Simulation summary

Ti2Ta2C3 [C2/m] by r2SCAN meta-GGA → crystallographic density Dx 9.82 g cm⁻³, signed distance to the hull of all other phases (positive above) 50 meV/atom, cohesive energy 7.72 eV/atom, density of states at the Fermi level 0.29 per eV per atom
tetragonal Y3Pd2Au3 intermetallic [P4/mmm], (110) facet by r2SCAN meta-GGA → work function 3.50 eV